{"compound": "clean Si0.5Ge0.5(001)-2×1, strained to the lattice of Si (−2.0%)", "system": "reaction AsH3(g) → AsH2* + H* (dissociative adsorption) at the two atoms of one dimer (bare Si and bare Si), 2.36 nm² cell", "method": "rev-vdW-DF2//r2SCAN+rVV10", "remark": "not checked against measurements; one random arrangement of the alloy", "adsorption energy before reaction (negative if bound) [eV]": -0.89, "reaction energy (from the separated reactants to the product) [eV]": -2.14}
{"compound": "Si(100)-(2×1), with one H on each dimer atom", "system": "etch step (*Si)2SiF2 + HCl(g) → (*Si)SiClF2 + *SiH (HCl breaking the Si-Si back bond; once the site has reacted with 1 HF), 1.18 nm² cell", "method": "ωB97M-V//r2SCAN+rVV10", "remark": "not checked against measurements", "adsorption energy before reaction (negative if bound) [eV]": -0.21, "reaction energy (from the separated reactants to the product) [eV]": -0.83}
{"compound": "a-SiO₂ (1.4 free OH nm⁻²)", "system": "etch step (*O)2SiF2 + HF(g) → (*O)SiF3 + *OH (HF breaking the Si-O back bond; once the site has reacted with 1 HF), at the Si atom initially bonded to two F (1.58, 1.58 Å) and two O (1.59, 1.60 Å), 1.60 Å bond cleaved, 1.45 nm² surface cell", "method": "RPBE//r2SCAN+rVV10", "remark": "not checked against measurements; one patch of a glass that a learned potential made; one site of one small amorphous model; the surface is metastable, as it has a lower form", "adsorption energy before reaction (negative if bound) [eV]": 0.01, "reaction energy (from the separated reactants to the product) [eV]": -0.11, "reaction energy (from the separated reactants to the product, at the best site found) [eV]": -0.59}